CaAl3BO7 (C2) by HSE06 with spin-orbit coupling where it matters, at 300 K -> m*_DOS,e (HSE06) 0.47 m_0
β-tellurium dioxide (Pbca, no. 61), carriers: electrons by HSE06 with spin-orbit coupling where it matters, at 300 K -> m*_DOS,e (HSE06) 0.57 m_0
Sr4GeSi3O8(OH)8 (P1, no. 1) by HSE06 with spin-orbit coupling where it matters, at 300 K -> m*_DOS,e (HSE06) 0.47 m_0
Ga4Ge3O12 (Pnma, no. 62) by HSE06 with spin-orbit coupling where it matters, at 300 K -> m*_DOS,e (HSE06) 0.32 m_0
CaNd2Al2O7 (I4/mmm, no. 139) by HSE06 with spin-orbit coupling where it matters, at 300 K (remark: without spin-orbit coupling) -> m*_DOS,e (HSE06) 0.59 m_0
CaGa4O7 (C2/c, no. 15) by HSE06 with spin-orbit coupling where it matters, at 300 K -> m*_DOS,e (HSE06) 0.38 m_0
CaNdAlO4 (I4mm) by HSE06 with spin-orbit coupling where it matters, at 300 K (remark: without spin-orbit coupling) -> m*_DOS,e (HSE06) 0.56 m_0
Ca4CdO5 (I4/m) by HSE06 with spin-orbit coupling where it matters, at 300 K -> m*_DOS,e (HSE06) 0.41 m_0
Ga4Al2O9 (C2/m), carriers: electrons by HSE06 with spin-orbit coupling where it matters, at 300 K -> m*_DOS,e (HSE06) 0.41 m_0
gallium vanadate (GaVO4) (I-4, no. 82) by HSE06 with spin-orbit coupling where it matters, at 300 K -> m*_DOS,e (HSE06) 1.89 m_0
Al4Ge3O12 (C2/m) by HSE06 with spin-orbit coupling where it matters, at 300 K -> m*_DOS,e (HSE06) 0.37 m_0
Bi2MoO6 (Pca21, no. 29) by HSE06 with spin-orbit coupling where it matters, at 300 K -> m*_DOS,e (HSE06) 1.76 m_0
SrSi4O9 (P321, no. 150) by HSE06 with spin-orbit coupling where it matters, at 300 K -> m*_DOS,e (HSE06) 0.52 m_0
magnesium oxide (MgO) (Fm-3m, no. 225) by HSE06 with spin-orbit coupling where it matters, at 300 K -> m*_DOS,e (HSE06) 0.36 m_0
BaSr2(AsO4)2 (R-3m, no. 166) by HSE06 with spin-orbit coupling where it matters, at 300 K -> m*_DOS,e (HSE06) 0.40 m_0
Sr2Be(SO4)(OH)2F2 (C2, no. 5) by HSE06 with spin-orbit coupling where it matters, at 300 K -> m*_DOS,e (HSE06) 0.53 m_0